First-principles data

Calculations on CoAuAg2 (space group Pmm2) (on the lattice of IrAuAg2) with optB88-vdW yield a net magnetic moment of 0.44 μB per atom.
Calculations on Cr3MnSe4 (space group P2/m) with DFT (r2SCAN) yield a net magnetic moment of 0.09 μB per atom.
Calculations on NiAs-type FeSe with DFT (PBE) yield a net magnetic moment of 1.19 μB per atom.
With hybrid DFT (HSE06), we obtain for cubic PrN (space group Fm-3m, No. 225) (+1% isotropic strain within the (001) plane) (remark: doubtful: the cells may be in different spin or electronic states, so their differences needn't come from the stated change) a net magnetic moment of 0.98 μB per atom.
Calculations on monoclinic VCuI2F (space group C2/m, No. 12) with WC yield a net magnetic moment of 0.00 μB per atom.
Calculations on Cr3Ni20B6 (space group Fm-3m) with DFT (PBE) yield a net magnetic moment of 0.12 μB per atom.
With DFT (PBEsol), we obtain for orthorhombic MnB4 (space group Immm, No. 71) (ferromagnetic order) a net magnetic moment of 0.11 μB per atom.
Calculations on C14 NbMn2 (ferromagnetic order) with DFT (r2SCAN) yield a net magnetic moment of 1.09 μB per atom.
With DFT (r2SCAN), we obtain for orthorhombic LaPdFeGe2 (space group F222, No. 22) a net magnetic moment of 0.00 μB per atom.
Calculations on NiGa2S4 (space group C2/m) (+1% uniaxial strain along [010]) with rev-vdW-DF2 yield a net magnetic moment of 0.00 μB per atom.
With revPBE, we obtain for monoclinic CoAu2Cu (space group C2/m, No. 12) ((100)-plane biaxial strain: +2%, cell clamped out of plane) a net magnetic moment of 0.44 μB per atom.
With DFT (PBE), we obtain for tetragonal ordered Sr0.5Ca0.5VO3 (space group P4/mmm, No. 123) (remark: doubtful) a net magnetic moment of 0.07 μB per atom.